TeMoN2Br2 in P-6m2 | PBE | density: 6.072 g/cm³ | mean distance to the nearest neighbour: 2.369 Å | lattice constant a: 3.438 Å | lattice constant c: 10.99 Å | mean distance from the Te site to its 6 nearest neighbours: 3.078 Å